Calculated properties

1. Sc3InGa2N6 (P3m1, no. 156), under biaxial strain of -1.2% in the (0001) plane: DFT (PBEsol) strain energy Es 4.834 meV atom⁻¹, average in-plane normal stress (+ tensile, − compressive) -6.117 GPa
2. ThSi (P63/mmc, no. 194), +1.5% strain applied along the [0001] axis: DFT (LDA) theoretical E_gap 0.00 eV